Simulation summary

When the gas-phase addition WO2Cl2 + H2S → WO(OH)(SH)Cl2 is calculated with transition-state theory with Eckart tunneling on PW6B95-D3(BJ)//ωB97X-D3(BJ) (remark: not checked against measurements; may be far slower at low pressure), the log10 of the rate constant in cm³ molecule⁻¹ s⁻¹ (100 °C, high-pressure limit) is -22.4, the log10 of the rate constant in cm³ molecule⁻¹ s⁻¹ (200 °C, high-pressure limit) is -20.7, the log10 of the rate constant in cm³ molecule⁻¹ s⁻¹ (300 °C, high-pressure limit) is -19.5 and the log10 of the rate constant in cm³ molecule⁻¹ s⁻¹ (400 °C, high-pressure limit) is -18.6.

We ran transition-state theory with Eckart tunneling on PW6B95-D3(BJ)//ωB97X-D3(BJ) on the gas-phase proton-transfer reaction BCl3 + HBr → BBrCl2 + HCl (remark: the same calculation in ωB97M-V missed its lab check on rates) and found that its log10 of the rate constant in cm³ molecule⁻¹ s⁻¹ (100 °C, high-pressure limit) is -26.0, its log10 of the rate constant in cm³ molecule⁻¹ s⁻¹ (200 °C, high-pressure limit) is -23.2, its log10 of the rate constant in cm³ molecule⁻¹ s⁻¹ (300 °C, high-pressure limit) is -21.3 and its log10 of the rate constant in cm³ molecule⁻¹ s⁻¹ (400 °C, high-pressure limit) is -19.9.

When the gas-phase protolysis Pt(CH3)2(cod) + H2O2 → Pt(CH3)(OOH)(cod) + CH4 (cod: 1,5-cyclooctadiene) is calculated with transition-state theory with Eckart tunneling on r²SCAN-D4//ωB97X-D3(BJ) (remark: the same calculation in ωB97M-V missed its lab check on rates), the log10 of the rate constant in cm³ molecule⁻¹ s⁻¹ (100 °C, high-pressure limit) is -26.6, the log10 of the rate constant in cm³ molecule⁻¹ s⁻¹ (200 °C, high-pressure limit) is -24.2, the log10 of the rate constant in cm³ molecule⁻¹ s⁻¹ (300 °C, high-pressure limit) is -22.5 and the log10 of the rate constant in cm³ molecule⁻¹ s⁻¹ (400 °C, high-pressure limit) is -21.3.

We ran transition-state theory with Eckart tunneling on CCSD(T)//ωB97X-D3(BJ) on the gas-phase proton-transfer reaction WCl2F4 + HCl → WCl3F3 + HF (remark: the same calculation in ωB97M-V missed its lab check on rates; its basis overbinds saddles with such heavy atoms, so the barrier is probably too low) and found that its log10 of the rate constant in cm³ molecule⁻¹ s⁻¹ (100 °C, high-pressure limit) is -28.0, its log10 of the rate constant in cm³ molecule⁻¹ s⁻¹ (200 °C, high-pressure limit) is -24.9, its log10 of the rate constant in cm³ molecule⁻¹ s⁻¹ (300 °C, high-pressure limit) is -22.8 and its log10 of the rate constant in cm³ molecule⁻¹ s⁻¹ (400 °C, high-pressure limit) is -21.3.

We ran transition-state theory with Eckart tunneling on PW6B95-D3(BJ)//ωB97X-D3(BJ) on the gas-phase reaction Si(OCH3)3(CH2CH2CH3) + Si(OH)(OSiH3)3 → Si(OH)(OCH3)2(CH2CH2CH3) + Si(OCH3)(OSiH3)3 (second reactant: a molecular model of a lone silanol; surface modeled: silica) (remark: not checked against measurements; one step's saddle wasn't found in DFT) and found that its log10 of the rate constant in cm³ molecule⁻¹ s⁻¹ (100 °C, high-pressure limit) is -27.0, its log10 of the rate constant in cm³ molecule⁻¹ s⁻¹ (200 °C, high-pressure limit) is -25.3, its log10 of the rate constant in cm³ molecule⁻¹ s⁻¹ (300 °C, high-pressure limit) is -24.2 and its log10 of the rate constant in cm³ molecule⁻¹ s⁻¹ (400 °C, high-pressure limit) is -23.3.

When the exchange reaction RhF6(g) + BCl3(g) → RhClF5(g) + BCl2F(g) is calculated with transition-state theory with Eckart tunneling on r²SCAN-D4//ωB97X-D3(BJ) (remark: not checked against measurements; in ωB97M-V at 300 °C it's limited by collisions, so only an upper bound; overstated, as the saddle lies below the reactants; the pair may be trapped as a complex), the log10 of the rate constant in cm³ molecule⁻¹ s⁻¹ (100 °C, high-pressure limit) is -15.0, the log10 of the rate constant in cm³ molecule⁻¹ s⁻¹ (200 °C, high-pressure limit) is -14.6, the log10 of the rate constant in cm³ molecule⁻¹ s⁻¹ (300 °C, high-pressure limit) is -14.3 and the log10 of the rate constant in cm³ molecule⁻¹ s⁻¹ (400 °C, high-pressure limit) is -14.1.

We ran transition-state theory with Eckart tunneling on ωB97M-V//ωB97X-D3(BJ) on the gas-phase oxygen transfer Pt(PF3)3 + N2O → PtO(PF3)3 + N2 (remark: this method missed its lab check on rates; needs a change of spin, so may be far slower; a path in another spin may be far faster; strong spin-orbit coupling is left out; a far lower saddle may exist) and found that its log10 of the rate constant in cm³ molecule⁻¹ s⁻¹ (100 °C, triplet path, high-pressure limit) is -52.1, its log10 of the rate constant in cm³ molecule⁻¹ s⁻¹ (200 °C, triplet path, high-pressure limit) is -43.7, its log10 of the rate constant in cm³ molecule⁻¹ s⁻¹ (300 °C, triplet path, high-pressure limit) is -38.3 and its log10 of the rate constant in cm³ molecule⁻¹ s⁻¹ (400 °C, triplet path, high-pressure limit) is -34.5.

When the gas-phase reaction RuCp2 + Si(OH)(OSiH3)3 → RuCp(OH) + Si(OSiH3)3(cyclo[CHCHCHCHCH]) (second reactant: a molecular model of a lone silanol; surface modeled: silica) is calculated with transition-state theory with Eckart tunneling on r²SCAN-D4//ωB97X-D3(BJ) (remark: not checked against measurements; another of the model's groups binds in the highest saddle, which may lie too low), the log10 of the rate constant in cm³ molecule⁻¹ s⁻¹ (100 °C, high-pressure limit) is -56.0, the log10 of the rate constant in cm³ molecule⁻¹ s⁻¹ (200 °C, high-pressure limit) is -46.2, the log10 of the rate constant in cm³ molecule⁻¹ s⁻¹ (300 °C, high-pressure limit) is -40.8 and the log10 of the rate constant in cm³ molecule⁻¹ s⁻¹ (400 °C, high-pressure limit) is -37.2.

We ran transition-state theory with Eckart tunneling on r²SCAN-D4//ωB97X-D3(BJ) on the gas-phase proton-transfer reaction WH2Br3 + H2 → WH3Br2 + HBr (remark: the same calculation in ωB97M-V missed its lab check on rates; strong spin-orbit coupling is left out) and found that its log10 of the rate constant in cm³ molecule⁻¹ s⁻¹ (100 °C, high-pressure limit) is -27.0, its log10 of the rate constant in cm³ molecule⁻¹ s⁻¹ (200 °C, high-pressure limit) is -23.8, its log10 of the rate constant in cm³ molecule⁻¹ s⁻¹ (300 °C, high-pressure limit) is -21.7 and its log10 of the rate constant in cm³ molecule⁻¹ s⁻¹ (400 °C, high-pressure limit) is -20.3.

When the bimolecular gas-phase abstraction step CH3 + Sn(CH3)4 → CH4 + Sn(CH2)(CH3)3 is calculated with transition-state theory with Eckart tunneling on r²SCAN-D4//ωB97X-D3(BJ), the log10 of the rate constant in cm³ molecule⁻¹ s⁻¹ (100 °C, high-pressure limit) is -16.5, the log10 of the rate constant in cm³ molecule⁻¹ s⁻¹ (200 °C, high-pressure limit) is -15.6, the log10 of the rate constant in cm³ molecule⁻¹ s⁻¹ (300 °C, high-pressure limit) is -15.0 and the log10 of the rate constant in cm³ molecule⁻¹ s⁻¹ (400 °C, high-pressure limit) is -14.5.

We ran transition-state theory with Eckart tunneling on PW6B95-D3(BJ)//ωB97X-D3(BJ) on the gas-phase abstraction Ti(CH3CH(CH3)O)4 + H → Ti(CH3CH(CH2)O)(CH3CH(CH3)O)3 + H2 (remark: not checked against measurements) and found that its log10 of the rate constant in cm³ molecule⁻¹ s⁻¹ (100 °C, high-pressure limit) is -15.1, its log10 of the rate constant in cm³ molecule⁻¹ s⁻¹ (200 °C, high-pressure limit) is -14.2, its log10 of the rate constant in cm³ molecule⁻¹ s⁻¹ (300 °C, high-pressure limit) is -13.6 and its log10 of the rate constant in cm³ molecule⁻¹ s⁻¹ (400 °C, high-pressure limit) is -13.1.

When the gas-phase ligand exchange Co(tmeda)Cl2 + SiH(CH3)3 → CoH(tmeda)Cl + SiCl(CH3)3 (tmeda: tetramethylethylenediamine) is calculated with transition-state theory with Eckart tunneling on r²SCAN-D4//ωB97X-D3(BJ) (remark: not checked against measurements), the log10 of the rate constant in cm³ molecule⁻¹ s⁻¹ (100 °C, high-pressure limit) is -29.2, the log10 of the rate constant in cm³ molecule⁻¹ s⁻¹ (200 °C, high-pressure limit) is -26.4, the log10 of the rate constant in cm³ molecule⁻¹ s⁻¹ (300 °C, high-pressure limit) is -24.5 and the log10 of the rate constant in cm³ molecule⁻¹ s⁻¹ (400 °C, high-pressure limit) is -23.2.

We ran transition-state theory with Eckart tunneling on r²SCAN-D4//ωB97X-D3(BJ) on the bimolecular gas-phase abstraction step F + Ga(CH3)3 → Ga(CH2)(CH3)2 + HF (remark: in ωB97M-V at 300 °C it's limited by collisions, so only an upper bound; overstated, as the saddle lies below the reactants; the pair may be trapped as a complex) and found that its log10 of the rate constant in cm³ molecule⁻¹ s⁻¹ (100 °C, high-pressure limit) is -9.3, its log10 of the rate constant in cm³ molecule⁻¹ s⁻¹ (200 °C, high-pressure limit) is -9.2, its log10 of the rate constant in cm³ molecule⁻¹ s⁻¹ (300 °C, high-pressure limit) is -9.2 and its log10 of the rate constant in cm³ molecule⁻¹ s⁻¹ (400 °C, high-pressure limit) is -9.1.